DFT results

According to DFT-PBEsol, ordered Hf0.25Zr0.25Ti0.5O2 [Pm] has a formation energy of -3.19 eV/atom.